Simulation summary

MoW$_7$Se$_{16}$ in P$\bar{6}$m2, No. 187 / r²SCAN+rVV10 / density: 8.86 g/cm³ / energy above competing phases: 0 meV/atom / cohesive energy: 5.13 eV/atom
Zr$_4$O$_3$ in R$\bar{3}$m, No. 166 / DFT (PBEsol) / density: 6.39 g/cm³ / energy above competing phases: 249 meV/atom / states at Fermi level: 0.46 per eV per atom
ThGa4 in P6/mmm / DFT (r2SCAN) / density: 7.81 g/cm³ / cohesive energy: 3.85 eV/atom / states at Fermi level: 0.182 per eV per atom
CoFeMnTi in F$\bar{4}$3m, No. 216 / DFT (r2SCAN) / density: 7.22 g/cm³ / energy above competing phases: 111 meV/atom / cohesive energy: 4.49 eV/atom / states at Fermi level: 0.79 per eV per atom
NaSbO$_4$H$_2$ in C2/c, No. 15 / r²SCAN+rVV10 / density: 4.07 g/cm³ / energy above competing phases: 9 meV/atom / cohesive energy: 4.04 eV/atom
Rh$_3$Y$_4$ in I$\bar{4}$3d, No. 220 / revTPSS / density: 7.14 g/cm³ / states at Fermi level: 0.59 per eV per atom
VFe$_2$Si in Fm$\bar{3}$m, No. 225 / DFT (r2SCAN) / density: 7.10 g/cm³ / energy above competing phases: -20 meV/atom / cohesive energy: 5.03 eV/atom / states at Fermi level: 0.36 per eV per atom
Ta3Nb2O11ClF in Cmcm / r²SCAN+D4 / density: 5.92 g/cm³ / energy above competing phases: 78 meV/atom / states at Fermi level: 0.12 per eV per atom
Ge$_9$As in R3m, No. 160 / r²SCAN+rVV10 / density: 5.36 g/cm³ / energy above competing phases: 23 meV/atom / cohesive energy: 3.95 eV/atom / states at Fermi level: 0.02 per eV per atom
α-tin(II) sulfide in Pnma, No. 62 / r²SCAN+rVV10 / density: 5.05 g/cm³ / cohesive energy: 3.76 eV/atom [expt.: density 5.22 g/cm³ (herzenbergite), cohesive energy 682 kJ/mol (heats of formation)]
ThSiO in Cmcm, No. 63 / DFT (r2SCAN) / density: 8.46 g/cm³ / cohesive energy: 6.88 eV/atom / states at Fermi level: 0.149 per eV per atom
Mg15GaTe16 in C2/m / DFT (r2SCAN) / density: 3.78 g/cm³ / energy above competing phases: 39 meV/atom / cohesive energy: 3.01 eV/atom
Bi$_2$Sr$_5$Te$_2$ in R$\bar{3}$m, No. 166 / r²SCAN+rVV10 / density: 5.17 g/cm³ / energy above competing phases: 105 meV/atom / cohesive energy: 3.64 eV/atom
Nb$_4$SiSeS$_3$ in I4/mcm, No. 140 / DFT (r2SCAN) / density: 3.26 g/cm³ / energy above competing phases: 84 meV/atom / cohesive energy: 5.69 eV/atom / states at Fermi level: 0.10 per eV per atom
V$_2$IrGaO$_8$ in C2/m, No. 12 / r²SCAN+U / density: 5.74 g/cm³ / energy above competing phases: 25 meV/atom
Pt$_{17}$ZnS$_{36}$ in P2/m, No. 10 / HSE06+D3 / density: 8.25 g/cm³ / energy above competing phases: 35 meV/atom
Os$_2$La$_5$Si$_2$Sb$_2$O$_3$Br in P4mm, No. 99 / r²SCAN+rVV10 / density: 7.62 g/cm³ / energy above competing phases: 33 meV/atom / cohesive energy: 6.32 eV/atom / states at Fermi level: 0.26 per eV per atom
RuSn$_{14}$Te$_{13}$ in R$\bar{3}$, No. 148 / DFT (PBEsol) / density: 6.89 g/cm³ / energy above competing phases: 73 meV/atom / states at Fermi level: 0.37 per eV per atom
BiNb$_2$Ta in P4/nmm, No. 129 / DFT (r2SCAN) / density: 11.07 g/cm³ / energy above competing phases: 25 meV/atom / cohesive energy: 5.80 eV/atom / states at Fermi level: 0.78 per eV per atom
full-Heusler Ga$_2$IrLi / DFT (r2SCAN) / density: 10.27 g/cm³ / cohesive energy: 4.13 eV/atom / states at Fermi level: 0.356 per eV per atom
NiPtPb3 in P-3m1, no spin / DFT (r2SCAN) / density: 12.73 g/cm³ / cohesive energy: 3.82 eV/atom / states at Fermi level: 0.431 per eV per atom
orthorhombic TiSm$_2$O$_5$ / DFT (r2SCAN) / density: 6.24 g/cm³ / energy above competing phases: -25 meV/atom
Li2O in Fm-3m / DFT (r2SCAN) / density: 2.08 g/cm³ / energy above competing phases: -734 meV/atom / cohesive energy: 3.98 eV/atom [expt.: density 2.013 g/cm³ (given as specific gravity), cohesive energy 1168 kJ/mol (atomization energy of the solid, per formula unit)]
orthorhombic zinc tin nitride in Pna2$_1$, No. 33 / DFT (r2SCAN) / density: 6.54 g/cm³ / energy above competing phases: -71 meV/atom / cohesive energy: 3.67 eV/atom
Cu7O8 in C2/m / r²SCAN+U+rVV10 / density: 6.02 g/cm³ / energy above competing phases: 71 meV/atom / states at Fermi level: 0.14 per eV per atom
V$_2$HfN$_3$ in Immm, No. 71 / DFT (r2SCAN) / density: 8.81 g/cm³ / energy above competing phases: 40 meV/atom / cohesive energy: 6.51 eV/atom / states at Fermi level: 0.27 per eV per atom
ZrPbCa$_2$Si$_2$O$_{10}$ in P$\bar{1}$, No. 2 / DFT (r2SCAN) / density: 4.77 g/cm³ / energy above competing phases: 10 meV/atom / cohesive energy: 6.07 eV/atom
Be$_3$Ge$_2$SiAs$_6$ in Fdd2, No. 43 / r²SCAN+rVV10 / density: 4.65 g/cm³ / energy above competing phases: 0 meV/atom / cohesive energy: 3.84 eV/atom
Mo$_3$Se$_2$S$_{20}$ in P1, No. 1 / r²SCAN+rVV10 / density: 2.89 g/cm³ / energy above competing phases: 31 meV/atom / cohesive energy: 3.72 eV/atom
WP$_{12}$O$_{24}$ in P$\bar{1}$, No. 2 / DFT (r2SCAN) / density: 3.31 g/cm³ / energy above competing phases: 65 meV/atom / cohesive energy: 5.05 eV/atom
HeSc$_7$As$_7$ in R3, No. 146, NM calculation / DFT (r2SCAN) / density: 4.73 g/cm³ / cohesive energy: 4.54 eV/atom / states at Fermi level: 0.094 per eV per atom
TaHf$_3$KC$_3$S$_2$ in R3m, No. 160 / DFT (r2SCAN) / density: 9.30 g/cm³ / energy above competing phases: 59 meV/atom / cohesive energy: 6.90 eV/atom / states at Fermi level: 0.11 per eV per atom